monoclinic hafnium dioxide, Ag interstitial, net spin 0 μB at charge +3 and 1 μB at charge +2; DD-r2SCAN + one-dimensional multiphonon theory with HSE06 coupling (remark: the host also self-traps holes; the repulsion is overstated; such values missed their lab check badly, and real capture can be far faster); direct multiphonon capture cross-section at 300 K (hole capture at charge +2) 7.8e-20 cm²